With r²SCAN+D3(BJ), we obtain for SnTiS2Se2 in P3m1 a lattice parameter a of 3.623 angstrom and a c-axis lattice parameter of 11.98 angstrom.

Calculations on a two-dimensional (2D) nanosheet of BiSbSeTe2 in C2/m (2L) with PBE+D3(BJ) yield a cleavage energy Ecl of 0.43 J/m².